Computed values

transition-state theory on rev-vdW-DF2//r2SCAN+rVV10 gives the reaction Al(iBu)3 → AlC8H18* + C4H8* + H* (in which further bonds part too; Al(iBu)3 = triisobutylaluminium) on bare Cu(111) (1.48 nm² cell, gas at 10 Pa) (remark: this method missed its lab check on sticking probabilities; a lower path may exist; other bonds change too) a log10 of the rate constant of the reverse reaction in s⁻¹ at 250 °C of 1.8.